[DFT-PBEsol] antiperovskite BInSc₃: enthalpy of formation = -0.42 eV/atom
[r2SCAN+D3(BJ)] AgLuO₁₂V₄ (P1̄) (remark: doubtful: it includes the strain energy of another functional's geometry): enthalpy of formation = -2.52 eV/atom
[DFT-PBE] ordered HgS₀.₅Se₀.₅ (R3̄m) (remark: doubtful): enthalpy of formation = 0.01 eV/atom
[DFT-PBEsol] ordered PtGe₀.₁₂₅Si₀.₈₇₅ (Pm): enthalpy of formation = -0.71 eV/atom
[r2SCAN+rVV10] SSe₃Sn₆Te₂ (C2/m): enthalpy of formation = -0.38 eV/atom
[DFT-PBE] Fe3Ga2C (P4132): enthalpy of formation = 0.04 eV/atom
[LAK] Co3NiCu3Hg (P-6m2) (remark: doubtful: it includes the strain energy of another functional's geometry): enthalpy of formation = 0.39 eV/atom
[DFT-PBEsol] ordered In₀.₂Ga₀.₈Sb (R3m): enthalpy of formation = -0.10 eV/atom
[DFT-PBE] Mg2Cd6S3Se5 (Cm): enthalpy of formation = -0.79 eV/atom
[DFT-PBEsol] NiAuSn8 (C222): enthalpy of formation = -0.15 eV/atom
[rSCAN] GeSc₂SeTe₃, free-standing 2D crystal: enthalpy of formation = -1.10 eV/atom
[PBE+U] F₆MnRbSc (Imma): enthalpy of formation = -3.59 eV/atom